Calculated properties

DFT-r2SCAN run on BaLu₃ (P4/mmm) finished: density = 7.909 g/cm³, mean distance to the nearest neighbour = 3.451 Å, lattice constant a = 3.567 Å, mean distance from the Lu site to its 12 nearest neighbours = 3.605 Å
DFT-r2SCAN run on Ti₃TaAl₂N₂ (P3m1) finished: density = 6.373 g/cm³, mean distance to the nearest neighbour = 2.273 Å, lattice constant a = 2.979 Å, lattice constant c = 13.78 Å, mean distance from the Ta site to its 3 nearest neighbours = 2.175 Å
DFT-r2SCAN run on Y₆Zn₄AlGa (C2/m) finished: density = 5.403 g/cm³, mean distance to the nearest neighbour = 3.051 Å, lattice constant a = 15.18 Å, lattice constant b = 5.047 Å, lattice constant c = 8.754 Å, β of the conventional cell = 125.2 °
DFT-HSE06 run on CsY₂TlS₄ (P6̄m2) finished: density = 4.839 g/cm³, mean distance to the nearest neighbour = 2.912 Å, lattice constant a = 4.051 Å, lattice constant c = 15.53 Å, mean distance from the S site to its 3 nearest neighbours = 2.762 Å